{"compound": "MgCN2", "space_group": "R-3m", "method": "HSE06", "calculated least direct gap [eV]": 5.94}
{"compound": "LaBiI2F", "space_group": "P-3m1", "method": "r2SCAN", "calculated least direct gap [eV]": 0.51}
{"compound": "SrHg(SCN)4", "space_group": "I222", "method": "HSE06", "calculated least direct gap [eV]": 3.31}
{"compound": "GeSiSbP3", "space_group": "Pnma", "method": "r²SCANh", "calculated least direct gap [eV]": 2.16, "density [g/cm³]": 3.65}
{"compound": "LiBeSb", "space_group": "F-43m", "method": "HSE06", "calculated least direct gap [eV]": 2.62}
{"compound": "zircon-type LaVO4", "method": "HSE06", "calculated least direct gap [eV]": 4.60}
{"compound": "Sc2Br3Cl3", "space_group": "R3", "method": "HSE06", "calculated least direct gap [eV]": 4.68}
{"compound": "ordered K0.5Na0.5N3", "space_group": "P4/mcc", "method": "PBEsol", "calculated least direct gap [eV]": 3.89}
{"compound": "KNa5Te3", "space_group": "I-4m2", "method": "r²SCAN+rVV10", "calculated least direct gap [eV]": 2.55}
{"compound": "YbMg4S5", "space_group": "I4/m", "method": "HSE06", "calculated least direct gap [eV]": 2.13}
{"compound": "RbSrBr3", "space_group": "Pnma", "method": "HSE06", "calculated least direct gap [eV]": 5.73}
{"compound": "KBeCl3", "space_group": "R32", "method": "HSE06", "calculated least direct gap [eV]": 6.93, "density [g/cm³]": 1.56, "energy above competing phases [meV/atom]": 32}
{"compound": "LaCuOI2", "space_group": "P4/nmm", "method": "HSE06", "calculated least direct gap [eV]": 3.26}
{"compound": "ordered GeAs0.75P1.25", "space_group": "Cm", "method": "HSE06", "calculated least direct gap [eV]": 2.09}
{"compound": "Ba4Sb3Te5F7", "space_group": "P3m1", "method": "r²SCAN+rVV10", "calculated least direct gap [eV]": 0.45}
{"compound": "ilmenite-type CaPbO3", "space_group": "R-3", "method": "HSE06", "calculated least direct gap [eV]": 3.18, "density [g/cm³]": 6.83, "energy above competing phases [meV/atom]": -20}